| Crystal | Symmetry | Theory | Layer spacing in the crystal [Å] | Shortest contact between layers [Å] |
|---|---|---|---|---|
| Ba6PtP | C2/m, #12 | r2SCAN+rVV10 | 6.97 | 4.80 |
| C28H16Cu2FeN12 | P-1, #2 | r2SCAN+rVV10 | 12.92 | 2.39 |
| C9H4ClErN2O8 | P-1 | r2SCAN+rVV10 | 10.15 | 2.10 |
| Sr2Ga | C2/m, #12 | r2SCAN+rVV10 | 8.06 | 4.29 |
| V2Se3 | C2/m, #12 | r2SCAN+rVV10 | 6.56 | 3.61 |
| C14H12Ag2N2O4 | C2/c, #15 | r2SCAN+rVV10 | 10.87 | 2.23 |
| Ta2WSe6 | C2/m | r2SCAN+rVV10 | 6.47 | 3.61 |
| ScSe5 | Cmcm | r2SCAN+rVV10 | 7.15 | 3.92 |
| aluminum hydroxide | P21/c, #14 | r2SCAN+rVV10 | 4.60 | 2.00 |
| OsOBrCl | Imm2, #44 | r2SCAN+rVV10 | 5.72 | 3.58 |
| Tl2IrI2Br4 | C2/m, #12 | r2SCAN+rVV10 | 6.46 | 3.34 |
| GaSeCl | Pmn21, #31 | r2SCAN+rVV10 | 7.46 | 3.62 |
| Ba3Rh | Cmcm, #63 | r2SCAN+rVV10 | 7.31 | 4.61 |
| MgGeF4 | C2, #5 | r2SCAN+rVV10 | 6.30 | 2.84 |
| Ba2PdGe | R3m, #160 | r2SCAN+rVV10 | 8.80 | 5.30 |
| uranium nitride bromide | P4/nmm, #129 | r2SCAN+rVV10 | 7.59 | 3.54 |
| Sr4Pd | I4/mmm | r2SCAN+rVV10 | 6.14 | 4.30 |
| Au2O(TeO3)2 | Pba2, #32 | r2SCAN+rVV10 | 3.97 | 2.79 |
| KCeI4 | C2/m, #12 | r2SCAN+rVV10 | 6.82 | 4.19 |
| CaSeO4·2H2O | C2/c | r2SCAN+rVV10 | 7.69 | 1.79 |
| calcium borohydride diammoniate | Pbcn, #60 | r2SCAN+rVV10 | 6.02 | 2.25 |
| MgMoO4 | C2/c | r2SCAN+rVV10 | 6.01 | 2.85 |
| NbTe3 | P21/m, #11 | r2SCAN+rVV10 | 9.98 | 4.05 |
| Ba2SrIr | Cmcm, #63 | r2SCAN+rVV10 | 7.21 | 4.51 |